Simulation summary

Formula	Space group	Theory	Result
AgZn₂	No. 12	r²SCAN	nearest neighbours (Zn–Zn) 2.66 Å; nearest neighbours (Ag–Zn) 2.73 Å
La6PdGe2	P-62m	r²SCAN	nearest neighbours (La–Pd) 3.04 Å; nearest neighbours (La–Ge) 3.16 Å
MgPd₈Zn₂	No. 12	r²SCAN	nearest neighbours (Pd–Zn) 2.59 Å; nearest neighbours (Mg–Pd) 2.66 Å
KNaHfF6	P-31c	r²SCAN	nearest neighbours (Hf–F) 2.01 Å; nearest neighbours (Na–F) 2.29 Å; nearest neighbours (K–F) 2.68 Å
K2NaGaBr4	P2/m	r²SCAN+rVV10	nearest neighbours (Na–Br) 3.03 Å; nearest neighbours (Ga–Br) 3.12 Å; nearest neighbours (K–Br) 3.20 Å
CsKB8O12F2	P321	r²SCAN	nearest neighbours (B–O) 1.34 Å; nearest neighbours (B–F) 1.43 Å; nearest neighbours (K–O) 2.93 Å; nearest neighbours (Cs–O) 3.38 Å
CaRu₂Ge₂B	No. 123	r²SCAN	nearest neighbours (Ru–B) 2.07 Å; nearest neighbours (Ge–Ge) 2.49 Å; nearest neighbours (Ca–B) 2.75 Å
Ce(AsO₄)Br	No. 12	r²SCAN	nearest neighbours (As–O) 1.67 Å; nearest neighbours (Ce–O) 2.20 Å; nearest neighbours (Ce–Br) 2.95 Å
Na₂TlYF₈	No. 47	r²SCAN	nearest neighbours (Y–F) 2.27 Å; nearest neighbours (Tl–F) 2.28 Å; nearest neighbours (Na–F) 2.37 Å
C₂₂H₂₆CdN₄O₆	No. 5	r²SCAN+rVV10	nearest neighbours (N–H) 1.02 Å; nearest neighbours (H–C) 1.08 Å; nearest neighbours (C–O) 1.24 Å; nearest neighbours (C–C) 1.39 Å; nearest neighbours (Cd–O) 2.26 Å
RbY₅Se₈	No. 12	r²SCAN+rVV10	nearest neighbours (Y–Se) 2.78 Å; nearest neighbours (Rb–Se) 3.69 Å
MnRuIrSn	No. 216	r²SCAN	nearest neighbours (Mn–Ir) 2.71 Å; nearest neighbours (Mn–Ru) 2.71 Å; nearest neighbours (Ru–Sn) 2.71 Å